Simulation summary

PBE gives cubic BaPbFeBiO₆ (No. 216) (FM ordering) a largest spin moment on one atom of 2.370 μB. PBE gives RbKMnF4 (I4mm) a net moment of 0.71 μB per atom.